crystal	symmetry	system	method	remark	conduction band minimum below the vacuum level [eV]
NaZnSO₄F(100)	C2/c, monoclinic	top layer O, then O and NaZnSF, from the bulk band edges	DFT (r2SCAN)	-	2.4
PbZr3O8	I-42m	(112) surface, ending in 2 O over 2 O and PbZr3, from the bulk band edges	DFT (r2SCAN)	-	4.7
PrY3S6	P21/m	(001) surface, ending in S over YS, from the bulk band edges	hybrid DFT (HSE06)	4f levels left out	3.7
BaNi2V2O8	R-3	(0001) surface, ending in half a plane of Ba over O, from the bulk band edges	hybrid DFT (HSE06)	-	1.6